First-principles data

Formula; Symmetry; System; Functional; Remark; Result; observed
AuSbS2; P-1; neutral S monovacancy (V_S) (3-fold site), 32-site supercell; HSE; -; "calculated widest gap near the Fermi level 1.362 eV; calculated gap between filled and empty levels 1.362 eV"; -
Sc2Pt3Sn; P-3m1; Pb-for-Sn substitution (Pb_Sn), 1-in-6 replacement; HSE03; -; density of states within about 0.4 eV of the Fermi level 0.403 states/eV per atom; -
Cd4ZnTe5; Cm; neutral Te vacancy (site 1 of 5), 30-atom cell; DD-PBE0; -; "calculated widest gap near the Fermi level 1.878 eV; calculated gap between filled and empty levels 1.878 eV"; Cd0.8Zn0.2Te (alloy, F-43m): optical gap 1.57 eV (300 K, transmission cut-on energy, optical transmission)
Ta4WCr; P4/mmm; neutral Cr monovacancy (V_Cr), 24-site supercell, all Δμ = 0 relative to the elemental phases; HSE; doubtful: it includes the strain energy of another functional's geometry; formation energy 1.57 eV; -
Pt3Ag2; -; (0001)-oriented slab, approx. thickness 12 Å, Ru instead of the outermost Pt; r²SCAN; doubtful; work function 5.37 eV; -
MnNi3; I4/mmm; (100) surface, 8.8 Å film; HSE; -; calculated band gap 0.00 eV; bulk MnNi3 (ordered fcc, Pm-3m): band gap 0 eV (metallic, no gap)
Pd2CoCuIn8; I4/mmm; -; r2SCAN+rVV10; -; density of states within about 0.4 eV of the Fermi level 0.428 states/eV per atom; -
Rb2AgNbS4; Fddd; (010) surface, 10.1 Å film; rev-vdW-DF2; doubtful: it includes the strain energy of another functional's geometry; surface energy 0.32 J/m2; -
Ca2MgPd2; Immm; -; HSE; doubtful: it includes the strain energy of another functional's geometry; formation energy -0.74 eV/atom; -
Ni6In2C; P4/mmm; neutral Ni vacancy (13-fold site), 36-atom cell, from the pure elements; LDA; doubtful: it includes the strain energy of another functional's geometry; formation energy 1.37 eV; -
Co5Ag2Cu; P3m1; -; MACE-MPA-0 (machine-learned potential); -; bulk modulus 141 GPa; -
TiSn4S10; P-3m1; -; r2SCAN+D3(BJ); -; "lattice constant a 3.617 Å; lattice constant c 29.50 Å"; -